When tetragonal TiSn2O4 (P4_2/mbc) is calculated with r²SCAN, the lowest zone-center optical phonon frequency (negative if imaginary) is 41.00 1/cm.
We ran GGA-PBEsol on tetragonal CuGeP2 (I-42d) and found that its lowest zone-center optical phonon frequency (negative if imaginary) is 97.24 1/cm.
When tetragonal CaCs2H2F2 (I4/mmm) (at 2 gigapascals) is calculated with PET-MAD-S 1.6+D3(BJ) (machine-learned potential), the lowest zone-center optical phonon frequency (negative if imaginary) is 57.90 1/cm.
When trigonal Cd3Zn3SeTe5 (P3m1) is calculated with GGA-PBEsol, the lowest zone-center optical phonon frequency (negative if imaginary) is 20.42 1/cm and the κ_lat ⊥ c at 300 K is 2.818 W/(m K).
We ran GGA-PBEsol on trigonal Zn3HgCd2Te6 (P3m1) and found that its lowest zone-center optical phonon frequency (negative if imaginary) is 18.25 1/cm, its isotropic average of the lattice thermal conductivity tensor at 300 K is 2.356 W/(m K), its κ_lat ⊥ c at 300 K is 2.764 W/(m K) and its average κ_L at 300 K (isotopically pure) is 2.388 W/(m K).
We ran GGA-PBEsol on orthorhombic ordered Ga0.2Al0.8N (Imm2) and found that its lowest zone-center optical phonon frequency (negative if imaginary) is 154.5 1/cm, its one-third of the trace of the high-frequency dielectric tensor is 4.840, its isotropic average of the lattice thermal conductivity tensor at 300 K is 103.9 W/(m K), its average κ_L at 300 K (isotopically pure) is 107.2 W/(m K) and its zero-frequency electronic refractive index (directional average) is 2.200.
We ran r²SCAN on ZnScAlSe3Te (P1) (on the lattice of ZnGaAlSe3Te) and found that its lowest zone-center optical phonon frequency (negative if imaginary) is 62.94 1/cm, its one-third of the trace of the high-frequency dielectric tensor is 6.705 and its zero-frequency electronic refractive index (directional average) is 2.589.
When rhombohedral HgCd2Be2Te5 (R3m) is calculated with r²SCAN, the lowest zone-center optical phonon frequency (negative if imaginary) is 16.59 1/cm.